DFT results

Q: What does HSE06 give for BaMgCu2P2 [P-3m1, No. 164]?
A: The mean atomic volume is 18.8 Å^3/atom.